DFT results

With AM05, we obtain for Na₆PbWO₈ in P2 (remark: doubtful) a hole mass (harmonic mean over directions) of 2.440 m_e.
Calculations on SnGeSi₂O₈ in Cmmm (-0.8% biaxial strain in the (001) plane) with MACE-MPA-0 (machine-learned potential) yield an energy relative to the unstrained cell of 1.544 meV/atom and a mean in-plane stress, positive in tension of -3.299 GPa.
With PBEsol, we obtain for GaAlSb₂ in Cm (+3.6% uniaxial strain along [100]) an electron effective mass of 0.03 electron masses.
Calculations on Rb₂WCl₆ in Fm3̄m (at 0.5 GPa) with PBE yield a theoretical band gap of 0.00 eV.